Within LAK, Ru$_{2}$GeSi (space group P4/mmm) is found to have a N(E) within ~0.4 eV of E$_{F}$ of 0.168 states/eV per atom.